Calculated properties

| Formula | Symmetry | System | Method | Remark | Result |
|---|---|---|---|---|---|
| Ga2PAs | Pmn21 | +2% biaxial strain in the (001) plane | DFT (r2SCAN) | - | energy relative to the unstrained structure 7.021 meV atom⁻¹; mean in-plane normal stress in the tension-positive convention 2.556 GPa |
| rhombohedral lithium niobate | R3c, #161 | -1.5% strain applied along the [11-20] axis | PET-OMAD-S (machine-learned potential) | - | energy relative to the unstrained structure 1.332 meV atom⁻¹; σ_uniaxial (tensile > 0) -2.598 GPa |
| trigonal B2AlP2As | P3m1, #156 | -1.2% strain applied along the [0001] axis | DFT (PBE) | - | energy relative to the unstrained structure 2.048 meV atom⁻¹; σ_uniaxial (tensile > 0) -3.349 GPa |
| Si5C3 | Cm | -1.6% biaxial strain in the (001) plane | GFN1-xTB (tight binding) | - | energy relative to the unstrained structure 6.337 meV atom⁻¹; mean in-plane normal stress in the tension-positive convention -4.444 GPa |
| SiGe | P-3m1 | +2.4% biaxial strain in the (11-20) plane, other dimensions held | BLYP | - | energy relative to the unstrained structure 11.80 meV atom⁻¹; mean in-plane normal stress in the tension-positive convention 3.253 GPa |
| hexagonal Ti3Ir3GeSi2 | P-6, #174 | (0001)-plane biaxial strain: -2% | PET-OMAD-S (machine-learned potential) | - | energy relative to the unstrained structure 14.20 meV atom⁻¹; mean in-plane normal stress in the tension-positive convention -8.030 GPa |
| cubic BaPtP | P213, #198 | [111] axis strained by +3%, remaining dimensions unchanged | PET-OMAD-S (machine-learned potential) | - | energy relative to the unstrained structure 8.129 meV atom⁻¹; σ_uniaxial (tensile > 0) 3.546 GPa |
| hexagonal Y2ScAlO6 | P-6m2, #187 | (0001)-plane biaxial strain: +0.5% | DFT (PBE) | - | energy relative to the unstrained structure 0.443 meV atom⁻¹; mean in-plane normal stress in the tension-positive convention 1.196 GPa |
| orthorhombic Mg2Cd2S3Se | Cmmm, #65 | +2% equibiaxial strain in (010), other strain components zero | DFT (PBE) | - | energy relative to the unstrained structure 7.178 meV atom⁻¹; mean in-plane normal stress in the tension-positive convention 2.898 GPa |
| ZrGe2 | Cmcm | +1.2% uniaxial strain along [100] | MACE-MPA-0 (machine-learned potential) | - | energy relative to the unstrained structure 1.541 meV atom⁻¹; σ_uniaxial (tensile > 0) 2.233 GPa |
| hexagonal TiMo2C3 | P-6m2, #187 | (0001)-plane biaxial strain: +3% | SevenNet-l3i5 (machine-learned potential) | - | energy relative to the unstrained structure 36.06 meV atom⁻¹; mean in-plane normal stress in the tension-positive convention 17.58 GPa |
| monoclinic InGa2AlO6 | Cm, #8 | -1% strain applied along the [100] axis | SevenNet-l3i5 (machine-learned potential) | - | energy relative to the unstrained structure 0.473 meV atom⁻¹; σ_uniaxial (tensile > 0) -1.324 GPa |
| tetragonal In5P4As | I-4m2, #119 | (001)-plane biaxial strain: -0.75% | DFT (PBE) | - | energy relative to the unstrained structure 0.803 meV atom⁻¹; mean in-plane normal stress in the tension-positive convention -0.622 GPa |
| MoGaAs | I4mm | +1.6% biaxial strain in the (110) plane, other dimensions held | PET-OMAD-S (machine-learned potential) | - | energy relative to the unstrained structure 8.997 meV atom⁻¹; mean in-plane normal stress in the tension-positive convention 5.788 GPa |
| hexagonal W2MoC3 | P-6m2, #187 | -1% strain applied along the [11-20] axis | PET-OMat-S (machine-learned potential) | - | energy relative to the unstrained structure 2.131 meV atom⁻¹; σ_uniaxial (tensile > 0) -6.330 GPa |
| trigonal GeSi5C6 | P3m1, #156 | -1.5% strain applied along the [11-20] axis | CHGNet 0.3.0 (machine-learned potential) | - | energy relative to the unstrained structure 1.102 meV atom⁻¹; σ_uniaxial (tensile > 0) -2.499 GPa |
| tetragonal barium titanate | - | (110)-plane biaxial strain: +2% | DFT (PBEsol) | - | energy relative to the unstrained structure 7.915 meV atom⁻¹; mean in-plane normal stress in the tension-positive convention 5.122 GPa |
| orthorhombic SrPbNd4O8 | Amm2, #38 | (010)-plane biaxial strain: +1.5% | DFT (PBE) | doubtful: the reference from which the result counts may be unsound | energy relative to the unstrained structure -14.53 meV atom⁻¹ |
| monoclinic AgSbCl4 | C2/m, #12 | (100)-plane biaxial strain: +2% | PBE+D3(BJ) | - | energy relative to the unstrained structure 2.235 meV atom⁻¹; mean in-plane normal stress in the tension-positive convention 0.735 GPa |
| In2GaAl2P5 | Cm | -3% biaxial strain in the (010) plane, other dimensions held | DFT (PBE) | - | energy relative to the unstrained structure 23.99 meV atom⁻¹; mean in-plane normal stress in the tension-positive convention -5.870 GPa |
| trigonal AlBN2 | P3m1, #156 | (0001)-plane biaxial strain: -3% | WC | - | energy relative to the unstrained structure 29.07 meV atom⁻¹; mean in-plane normal stress in the tension-positive convention -20.06 GPa |
| orthorhombic Fe3Co5 | Pmm2, #25 | +0.75% strain applied along the [001] axis | EAM (force field) | - | energy relative to the unstrained structure 0.269 meV atom⁻¹; σ_uniaxial (tensile > 0) 1.170 GPa |
| trigonal CdHgSeTe | P3m1, #156 | shear strain of +6.75% between the [0001] and [11-20] directions | DFT (PBEsol) | - | energy relative to the unstrained structure 4.469 meV atom⁻¹; shear component of the stress tensor 0.659 GPa |
| monoclinic HfSnS4 | P2/m, #10 | (100)-plane biaxial strain: +3% | optB88-vdW | - | energy relative to the unstrained structure 16.51 meV atom⁻¹; mean in-plane normal stress in the tension-positive convention 3.623 GPa |
| Sn4S5Se3 | Cm | -4.5% biaxial strain in the (100) plane | PET-OMAD-S (machine-learned potential) | - | energy relative to the unstrained structure 24.41 meV atom⁻¹; mean in-plane normal stress in the tension-positive convention -3.986 GPa |
| orthorhombic SiO2 (silica) | C2221, #20 | +2% equibiaxial strain in (001), other strain components zero | BKS (force field) | - | energy relative to the unstrained structure 2.909 meV atom⁻¹; mean in-plane normal stress in the tension-positive convention 1.899 GPa |
| spinel MgRh2O4 | Fd-3m, #227 | (111)-plane biaxial strain: -1% | MACE-MPA-0 (machine-learned potential) | - | energy relative to the unstrained structure 1.467 meV atom⁻¹; mean in-plane normal stress in the tension-positive convention -2.018 GPa |
| orthorhombic Zn5SSe2Te2 | Imm2, #44 | -1.6% strain applied along the [100] axis | Stillinger-Weber (force field) | - | energy relative to the unstrained structure 2.107 meV atom⁻¹; σ_uniaxial (tensile > 0) -1.724 GPa |
| orthorhombic TaW2Mo2 | Fmm2, #42 | shear strain of +1.5% between the [001] and [100] directions | PET-OMat-S (machine-learned potential) | - | energy relative to the unstrained structure 1.165 meV atom⁻¹; shear component of the stress tensor 1.507 GPa |
| rhombohedral In2PAs | R3m, #160 | (0001)-plane biaxial strain: +1.2% | r2SCAN+rVV10 | doubtful: it includes the strain energy of another functional's geometry | energy relative to the unstrained structure 10.52 meV atom⁻¹ |
| CoNi3Si4 | R3 | +2.25% shear strain between [0001] and [11-20] | PET-OMat-S (machine-learned potential) | - | energy relative to the unstrained structure 1.112 meV atom⁻¹; shear component of the stress tensor 1.401 GPa |
| orthorhombic HfPtSi | Pnma, #62 | (001)-plane biaxial strain: +1.5% | PET-OMat-S+D3(BJ) (machine-learned potential) | - | energy relative to the unstrained structure 7.948 meV atom⁻¹; mean in-plane normal stress in the tension-positive convention 5.242 GPa |